First-principles data

At the DFT-r2SCAN level, LiTi2(AsO4)3 in R-3c, no. 167 shows a distance between the nearest arsenic and oxygen atoms of 1.68 Å, a distance between the nearest titanium and oxygen atoms of 1.89 Å and a distance between the nearest lithium and oxygen atoms of 2.20 Å.
According to r²SCAN+rVV10, SrSn3Sb4 in Pnma has an interband ε2 at 3 eV of 24 and an interband ε2 at 5 eV of 6.8.